1. rhombohedral CdZn3RhSc (R3m, No. 160): mBEEF (remark: doubtful: the cell and its end members may not have kept one structure) alloy formation enthalpy from the F-43m parent compounds ScRhZn4 and ScRhCd4 34.86 meV/atom
2. rhombohedral Cd3ZnRhSc (R3m, No. 160): AM05 (remark: doubtful: the cell and its end members may not have kept one structure) alloy formation enthalpy from the F-43m parent compounds ScRhZn4 and ScRhCd4 32.28 meV/atom